Simulation summary

| formula | case | method | remark | result |
|---|---|---|---|---|
| bare Pd(111) | ordered monolayer of the thiol C12H26S (R-SH → RS* + ½ H2, R = dodecyl), 5.09 molecules per nm², 1 per cell | r2SCAN+rVV10 on rev-vdW-DF2 geometries | this kind of calculation missed its lab check; r2SCAN+rVV10's magnetism here may be an artefact; such changes were mostly too negative | Φ_coated − Φ_uncoated -1.85 eV |
| unpassivated (101̄0) face of wurtzite ZnO | ordered monolayer of the alcohol C18H38O (R-OH → RO* + H*, R = octadecyl, H* on a surface anion), 2.98 × 10¹⁴ molecules/cm², 1 per cell | BEEF-vdW on rev-vdW-DF2 geometries | this kind of calculation missed its lab check; such changes were mostly too negative | change in work function after coating, taken as the vacuum-level step with band bending neglected -0.67 eV |
| 4H-SiC(0001) with one OH on every top-layer Si atom | ordered monolayer of the aminosilane C14H16F17NSi (O-H* + R-SiMe2(NMe2) → O-SiMe2R* + HNMe2, R = 1H,1H,2H,2H-perfluorodecyl), 2.04 × 10¹⁴ molecules/cm², 1 per cell | BEEF-vdW on rev-vdW-DF2 geometries | this kind of calculation missed its lab check; on the hexagonally stacked one of this polytype's two terraces; such changes were mostly too negative; the uncoated slab has two close forms, which differ in work function; the reference surface relaxed to a lower form | change in work function after coating, taken as the vacuum-level step with band bending neglected 0.25 eV |
| bare rutile GeO2(110) | ordered monolayer of the amine C6H7N (R-NH2 → RNH2*, R = phenyl), 2.8 molecules per nm², 1 per cell | optB88-vdW on rev-vdW-DF2 geometries | this kind of calculation missed its lab check; sensitive to the slab's thickness; such changes were mostly too negative | change in work function after coating, taken as the vacuum-level step with band bending neglected -2.33 eV |
| bare Pt(111) surface | ordered monolayer of the alkyne C20H38 (R-C≡CH → RCC* + ½ H2, R = octadecyl), 3.75 × 10¹⁴ molecules/cm², 1 per cell | rev-vdW-DF2 | this kind of calculation missed its lab check; such changes were mostly too negative | Φ_coated − Φ_uncoated -2.35 eV |
| clean rutile SnO₂(110) | ordered monolayer of the thiol C11H24OS (R-SH → RS* + H*, R = 11-hydroxyundecyl, H* on a surface anion), 3.11 × 10¹⁴ molecules/cm², 2 per cell | r2SCAN+rVV10 on rev-vdW-DF2 geometries | this kind of calculation missed its lab check; sensitive to the slab's thickness; such changes were mostly too negative | change in work function after coating, taken as the vacuum-level step with band bending neglected -1.48 eV |
| clean RuAl(110) surface | ordered monolayer of the carboxylic acid C12H25NO2 (R-COOH → RCOO* + ½ H2, R = 11-aminoundecyl), 3.19 × 10¹⁴ molecules/cm², 2 per cell | optB88-vdW on rev-vdW-DF2 geometries | this kind of calculation missed its lab check; r2SCAN+rVV10's magnetism here may be an artefact; such changes were mostly too negative; noisy by about 0.05 eV | Φ_coated − Φ_uncoated -1.81 eV |
| bare Ir(111) surface | ordered monolayer of the amine C12H27N (R-NH2 → RNH2*, R = dodecyl), 4.49 × 10¹⁴ molecules/cm², 2 per cell | r2SCAN+rVV10 on rev-vdW-DF2 geometries | this kind of calculation missed its lab check; such changes were mostly too negative | Φ_coated − Φ_uncoated -3.49 eV |